DFT results

monoclinic hafnium oxide (P2₁/c), niobium-on-hafnium substitution adjacent to a silicon-on-hafnium substitution, charge +1, C1 symmetry, local vibrational mode: the highest of 2, mainly a stretch of O-Si / HSE06 at r2SCAN's lattice (remark: its lab check passed, but had no case like this) / ω_harm 947 cm^-1
amorphous InGaZnO4, Zn atom (bonded to 4 O; to 5 O without the defect; 3.92 Å from the defect) at an O vacancy (charge 0; the missing O was bonded to 2 In, 1 Ga and 1 Zn; nearest metals In at 1.9 Å, Zn at 2.0 Å, Ga at 2.0 Å, In at 2.1 Å and Zn at 3.3 Å) / r2SCAN (remark: not checked against measurements; a learned potential made the glass; with the core hole its sign may differ) / initial-state Zn 1s core-level shift (CLS) from the mean Zn binding energy in the defect-free film 0.21 eV / Zn 1s binding energy shift without final-state effects, relative to the same atom in the absence of the defect 0.44 eV
delta-Ni₅Ga₃, cell chosen so that a < b / r2SCAN + Boltzmann transport (remark: this method missed its lab check) / a-axis phonon-limited resistivity at 673 K 28.1 micro-ohm cm / electrical resistivity due to phonon scattering at 673 K, current along b 40.2 micro-ohm cm / phonon-limited electrical resistivity along c at 673 K 31.2 micro-ohm cm / direction-averaged phonon-limited resistivity at 673 K 32.4 micro-ohm cm
C15 Al₂Y, after r2SCAN structural relaxation / r2SCAN + SOC + Boltzmann transport with a constant relaxation time (remark: the same calculation in r2SCAN missed its lab check on Hall coefficients for a constant mean free path) / ordinary Hall coefficient for ω_cτ ≪ 1 at 295 K (R_H < 0 for electrons) 2.87 ×10⁻¹⁰ m³/C
Al vacancy on Al-terminated D023 Al3Zr(112), most stable bulk-truncated termination / RPBE (remark: not checked against measurements) / effective formation energy (stoichiometric bulk reference, 300 °C) 1.17 eV
4H-SiC (P63mc), Cl on C's site next to a vacancy of Si, 4H polytype, charge +2, spin 3/2, on the hexagonal site of Si and the quasi-cubic site of C, about Cs symmetry, nucleus: Si with 4 C at 1.84 to 1.89 Å, 1.84 Å from the atom with the most spin, mean of 4 alike / PBEsol on HSE06 geometries (remark: a state with opposed spins is lower; the ground state is unsure; the isotropic part lacks core polarization) / ²⁹Si isotropic hf coupling (A_xx + A_yy + A_zz)/3 8.23 MHz / anisotropic ²⁹Si hyperfine constant b (A∥ = a + 2b) 0.14 MHz
short-circuited metal-ferroelectric-metal capacitor of P4mm BaTiO₃(001) with SrO-terminated SrRuO₃(001) as the metal, 13 cation planes thick, ending in TiO2, cubic perovskite SrRuO3 strained to fit the film, abrupt single-domain model, planes counted from the interface that the polarization points away from / r2SCAN+rVV10 (remark: not checked against measurements) / average atoms-in-molecules (AIM) charge per cation in cation layer 1 2.30 e / average atoms-in-molecules (AIM) charge per cation in cation layer 2 1.56 e / average atoms-in-molecules (AIM) charge per cation in cation layer 3 2.30 e / average atoms-in-molecules (AIM) charge per cation in cation layer 4 1.56 e / average atoms-in-molecules (AIM) charge per cation in cation layer 5 2.30 e / average atoms-in-molecules (AIM) charge per cation in cation layer 6 1.56 e
one V atom on freestanding single-layer h-BN with an isolated N monovacancy / RPBE on r2SCAN+rVV10 geometries (remark: the same calculation in r2SCAN+rVV10 missed its lab check; a lower state that displaces an atom of the sheet isn't counted) / E_b at the lowest-energy site, relative to the free atom (positive = bound) 2.30 eV / energy at the most stable site relative to an adatom on the pristine sheet -2.02 eV